DFT results

r²SCAN+rVV10 run on Al0.83Sc0.17N (wurtzite), In content 8.33% of cation sites, stress-free, one quasi-random Al36Sc8In4N48 cell finished: average Born effective charge of Al perpendicular to the c axis = 2.60 e, mean Z*_33 of Al (3 ∥ c) = 2.72 e, average Born effective charge of In perpendicular to the c axis = 2.61 e, mean Z*_33 of In (3 ∥ c) = 2.88 e, average Born effective charge of Sc perpendicular to the c axis = 2.98 e, mean Z*_33 of Sc (3 ∥ c) = 3.25 e